Computed values

Calculations on ScCoFeGe2 (I-4m2) with DFT (PBEsol) yield a C33 of 250.5 GPa, a C44 of 65.91 GPa, a ν (Hill average) of 0.306, a polycrystalline longitudinal sound velocity of 5.871 km s⁻¹, a shear sound speed (polycrystalline) of 3.102 km s⁻¹ and a Debye temperature from elastic constants of 423.8 K.